## trigonal K$_{3}$Fe(PO$_{4}$)$_{2}$ in #164
r²SCAN+U results
electron mass m* in the basal (ab) plane: 3.3 m_0

## orthorhombic CuTa$_{2}$O$_{6}$ in #47
r²SCAN results
conduction-band effective mass along b: 1.4 m_0
conduction-band effective mass along c: 1.6 m_0
electron effective mass m$_{e}$* along the a direction: 3.6 m_0

## tetragonal BaLa$_{2}$Se$_{4}$ in #122
r²SCAN+rVV10 results
electron mass m* in the basal (ab) plane: 0.73 m_0
conduction-band effective mass along c: 0.85 m_0

## trigonal BaYOsO$_{6}$ in #149
r²SCAN results
electron mass m* in the basal (ab) plane: 3.8 m_0
conduction-band effective mass along c: 3.3 m_0

## rhombohedral SrZnAsI in #166
r²SCAN+rVV10 results
electron mass m* in the basal (ab) plane: 0.10 m_0

## Li2TiV2O6 in P-1
r²SCAN+U results
electron effective mass in a direction tilted 3 degrees from the a axis: 1.8 m_0
electron effective mass m* along a direction tilted 17° from the reciprocal axis b*: 3.9 m_0
effective mass of electrons at an angle of 19° to the crystallographic c axis: 4.7 m_0

## C22H20Mn2N4O12P2 in P-1
r²SCAN+rVV10 results
m$_{e}$* at 20° from the (100) plane normal: 4.6 m_0

## CaPtO3 in P6322
r²SCAN results
electron mass m* in the basal (ab) plane: 6.5 m_0
conduction-band effective mass along c: 1.1 m_0

## monoclinic K$_{2}$Zn$_{2}$Mo$_{3}$O$_{12}$ in #14
r²SCAN results
electron effective mass in a direction tilted 2 degrees from the a axis: 2.9 m_0
effective electron mass at 2° to the ab-plane normal: 48 m_0

## orthorhombic Li$_{2}$BaSbH in #63
r²SCAN results
electron effective mass m$_{e}$* along the a direction: 0.26 m_0
conduction-band effective mass along b: 0.58 m_0
conduction-band effective mass along c: 0.79 m_0

## rhombohedral CoSc$_{2}$SnO$_{6}$ in #146
r²SCAN+U results
electron mass m* in the basal (ab) plane: 0.57 m_0
conduction-band effective mass along c: 0.68 m_0

## Ba2Hg(BO3)2 in C2/m
r²SCAN results
conduction-band effective mass along b: 0.38 m_0
effective electron mass at 14° to the ab-plane normal: 0.58 m_0
electron effective mass in a direction tilted 14 degrees from the a axis: 1.2 m_0

## trigonal Rb$_{3}$CaCd$_{2}$F$_{9}$ in #164
r²SCAN results
electron mass m* in the basal (ab) plane: 0.51 m_0
conduction-band effective mass along c: 0.59 m_0

## Zn3MoN4 in Pmn21
r²SCAN results
conduction-band effective mass along c: 1.4 m_0
electron effective mass m$_{e}$* along the a direction: 2.4 m_0
conduction-band effective mass along b: 2.7 m_0

## triclinic C$_{13}$H$_{19}$N$_{5}$O$_{3}$ in #2
r²SCAN+rVV10 results
m$_{e}$* at 16° from the (100) plane normal: 4.0 m_0
m$_{e}$* at 21° from [11$\bar{1}$]: 20 m_0
effective mass of electrons at an angle of 16° to the crystallographic c axis: 44 m_0

## monoclinic RbAg$_{2}$F$_{7}$ in #15
r²SCAN results
electron effective mass in a direction tilted 15 degrees from the a axis: 1.4 m_0
effective electron mass at 15° to the ab-plane normal: 19 m_0

## monoclinic Rb$_{2}$YNpSe$_{4}$ in #10
r²SCAN+rVV10 results
conduction-band effective mass along b: 0.36 m_0
electron effective mass in a direction tilted 7 degrees from the a axis: 0.55 m_0
effective electron mass at 7° to the ab-plane normal: 0.74 m_0

## monoclinic Ca$_{5}$PbBr$_{12}$ in #12
r²SCAN+rVV10 results
electron effective mass m$_{e}$* along the a direction: 1.1 m_0
conduction-band effective mass along b: 1.1 m_0
out-of-plane (⊥ ab) electron effective mass m*: 8.7 m_0

## monoclinic Na$_{2}$Sn$_{3}$Br$_{8}$ in #12
r²SCAN+rVV10 results
conduction-band effective mass along b: 0.36 m_0
effective mass of electrons at an angle of 5° to the crystallographic c axis: 0.45 m_0
m$_{e}$* at 5° from the (100) plane normal: 1.7 m_0

## Sr5Sn2Te2 in Cmce
r²SCAN+rVV10 results
conduction-band effective mass along c: 0.65 m_0
conduction-band effective mass along b: 0.77 m_0
electron effective mass m$_{e}$* along the a direction: 2.8 m_0

## KYSe2 in R-3m
r²SCAN+rVV10 results
electron mass m* in the basal (ab) plane: 0.48 m_0
conduction-band effective mass along c: 0.74 m_0

## maricite NaMnPO$_{4}$ in #62
r²SCAN+U results
conduction-band effective mass along c: 0.49 m_0
electron effective mass m$_{e}$* along the a direction: 0.50 m_0
conduction-band effective mass along b: 0.52 m_0

## C8H18Cl2N2O2Zn in P-1
r²SCAN+rVV10 results
m$_{e}$* at 20° from [1$\bar{1}$0]: 1.4 m_0
m$_{e}$* at 18° from [110]: 1.6 m_0
effective electron mass at 13° to the ab-plane normal: 2.8 m_0

## defect chalcopyrite HgGa$_{2}$Se$_{4}$
r²SCAN+rVV10 results
electron mass m* in the basal (ab) plane: 0.13 m_0
conduction-band effective mass along c: 0.22 m_0

## rhombohedral K$_{3}$Ce$_{3}$HfS$_{8}$ in #166
r²SCAN+rVV10 results
electron mass m* in the basal (ab) plane: 0.65 m_0
conduction-band effective mass along c: 2.0 m_0

## Cs3AcBi2Se6 in C2/m
r²SCAN+rVV10 results
electron effective mass in a direction tilted 9 degrees from the a axis: 0.45 m_0
conduction-band effective mass along b: 0.59 m_0
effective electron mass at 9° to the ab-plane normal: 2.8 m_0

## SrYCuTe3 in #63
r²SCAN+rVV10 results
electron effective mass m$_{e}$* along the a direction: 0.30 m_0
conduction-band effective mass along b: 0.95 m_0
conduction-band effective mass along c: 0.99 m_0

## orthorhombic Ba$_{4}$TiIr$_{2}$O$_{10}$ in #36
r²SCAN results
conduction-band effective mass along b: 5.5 m_0
electron effective mass m$_{e}$* along the a direction: 12 m_0
conduction-band effective mass along c: 23 m_0

## rhombohedral SbSCl$_{9}$ in #166
r²SCAN+rVV10 results
electron mass m* in the basal (ab) plane: 2.8 m_0
conduction-band effective mass along c: 37 m_0

## Tb2GeNbN5 in Cmc21
r²SCAN results
electron effective mass m$_{e}$* along the a direction: 0.22 m_0
conduction-band effective mass along c: 0.83 m_0
conduction-band effective mass along b: 1.2 m_0

## BaPTe3 in P21/c
r²SCAN+rVV10 results
m$_{e}$* at 7° from the (100) plane normal: 0.49 m_0
conduction-band effective mass along b: 0.59 m_0
effective mass of electrons at an angle of 7° to the crystallographic c axis: 1.2 m_0

## RbOsO4 in #88
r²SCAN results
electron mass m* in the basal (ab) plane: 4.1 m_0